SrMn2NAs (Cmcm, no. 63) was studied in optB88-vdW, where its net magnetization equals 0.00 μB per atom.
Y2CrN (R-3m, no. 166) (+3% biaxial strain parallel to (0001), zero out-of-plane strain) was studied in MS-B86bl, where its net magnetization equals 0.82 μB per atom.
W2MnSe4Te2 (P3m1, no. 156) was studied in HSE12 (remark: not the ground state), where its net magnetization equals 0.37 μB per atom.
Within DFT (r2SCAN), NbNi2 (P6/mmm, no. 191) (same cell size and shape as MoNi2) is found to have a net magnetization of 0.00 μB per atom.
Within DFT (PBEsol), PdRuF6 (R-3, no. 148) (+1% biaxial strain parallel to (0001), zero out-of-plane strain) (remark: doubtful: two programs disagree under PBEsol) is found to have a net magnetization of 0.00 μB per atom.
Hf2Zr3VN6 (P-62m, no. 189) was studied in PBEsol+SOC, where its net magnetization equals 0.06 μB per atom.
Within DFT (r2SCAN), MnSnAl (P42/mmc, no. 131) is found to have a net magnetization of 0.89 μB per atom.
Within DFT (LDA), MnCo4InGa2 (Pmmm, no. 47) is found to have a net magnetization of 0.62 μB per atom.